{"compound": "Sb2Te3", "system": "recoiling Te atom, tetradymite structure, bonded to 6 Sb, 140-atom cell at 0 K, at r2SCAN+rVV10's lattice, kicked along [0.66 -1 0.34 -0.02], 48° from pointing at a bonded neighbour, on a line that passes 0.9 Å from the Te atom 4.2 Å ahead", "method": "r2SCAN molecular dynamics", "remark": "not checked against measurements; from the kinematics of one head-on collision with a free atom", "minimum incident Xe ion energy to transfer the threshold displacement energy (any surviving defect) [eV]": 15.0, "knock-on threshold Eth (incident electron energy, any stable defect) [keV]": 563}
{"compound": "IrSi", "space_group": "Pnma", "system": "MnP-type, b < a < c, (101)[010] shear, all other stress components relaxed", "method": "DFT-PBEsol", "τ_true at shear strain γ = 1.4% [GPa]": 1.63, "τ_true at shear strain γ = 3.5% [GPa]": 4.03, "τ_true at shear strain γ = 7% [GPa]": 7.70, "τ_true at shear strain γ = 10.5% [GPa]": 10.4, "τ_true at shear strain γ = 14% [GPa]": 11.6, "τ_true at shear strain γ = 15.8% [GPa]": 11.9}
{"compound": "theta-Al₂O₃", "space_group": "C2/m", "system": "Fe interstitial migration, path: the lowest for long-range travel along one line, charge +1", "method": "DFT-HSE06", "remark": "the supercell may bias an open shell's anisotropy; not checked against measurements", "∂Em/∂ε_biax in the (001) plane, tensile strain positive [meV/%]": 7, "dE_m/dε (uniaxial stress ∥ [100], tensile ε > 0) [meV/%]": -8}
{"compound": "the gas-phase protolysis In(CH3O)Cl2 + CH3OH → In(CH3O)2Cl + HCl", "method": "collision-limit rate theory on r2SCAN-D4//ωB97X-D3(BJ)", "remark": "the same calculation in ωB97M-V missed its lab check on rates; no saddle was found, and the real rate may be far lower", "log10 rate constant (upper bound, cm3 molecule-1 s-1, 100 °C, high-P limit)": -21.7, "log10 rate constant (upper bound, cm3 molecule-1 s-1, 200 °C, high-P limit)": -19.3, "log10 rate constant (upper bound, cm3 molecule-1 s-1, 300 °C, high-P limit)": -17.7, "log10 rate constant (upper bound, cm3 molecule-1 s-1, 400 °C, high-P limit)": -16.6}
{"compound": "hydroxylated anatase TiO2(001), with 4.7 terminal OH per nm²", "system": "surface O atom (bonded to Ti, and to Zr of the adsorbate; 0.3 Å above the adsorbate-free surface's top heavy atom) beside the adsorbed product of the step O-H* + Zr(NMe2)4 → O-Zr(NMe2)3* + HNMe2, coverage 0.78 per nm²", "method": "r2SCAN on r2SCAN+rVV10 geometries", "remark": "the real surface's full reconstruction is left out; the product may have lower forms", "ground-state q_Bader(O) [e]": -1.14, "O Bader charge (core-hole state, incl. hole charge) [e]": -0.73}
{"compound": "amorphous Ta3N5", "system": "reaction Ta-N + H2 → Ta-H + H-N of one molecule with one Ta-N bond, at one 2.01 Å bond picked as typical, with the attacked Ta bonded to 6 N, and the leaving N to 4 Ta at angles of 87°, 94° and 152° to the bond", "method": "r2SCAN+rVV10", "remark": "not checked against measurements; a learned potential made the glass; the search is unsure in glasses with a metal", "energy of the pre-reaction complex relative to the gas-phase molecule and the bare glass [eV]": 0.31}
{"compound": "bilayer of MoSiGeN4 (N-Si-N-Mo-N-Ge-N from the bottom) in AbBcBbA BaAcAaB stacking", "system": "sites labeled bottom to top, uppercase for anions and lowercase for cations", "method": "rev-vdW-DF2", "remark": "not checked against measurements", "calculated band gap [eV]": 0.75}
{"compound": "AlN(10-10) surface with each top-layer Al capped by one NH₂ and each top-layer N by one H", "system": "band of the antisymmetric N-H stretch of hydrogen-bonded NH2 bonded to Al (2 modes per cell) at the reacting site after the step N-H* + N-Hf(NH2)3* → (N)2Hf(NH2)2* + NH3 (earlier: HfCl4 binds at N-H and loses Cl as HCl, then NH3 replaces the grafted group's Cl with NH2, releasing HCl (three times)), 0.9 nm² supercell", "method": "rev-vdW-DF2", "remark": "not checked against measurements; the product may have lower forms", "absolute IR intensity A per cell (E-field perpendicular to the surface) [km/mol]": 0.4}